body-centered cubic K was studied in DFT-LDA, where its D(E) averaged from about 0.2 eV below to about 0.2 eV above E_F equals 0.741 states/eV per atom, its average v_F equals 8.289 10⁵ m/s, its polarization-averaged intraband plasma energy equals 4.236 eV and its ⟨ρλ⟩ (orientational average) equals 21.72 10⁻¹⁶ Ω m². Experimentally, it has a plasma energy of 3.9 eV.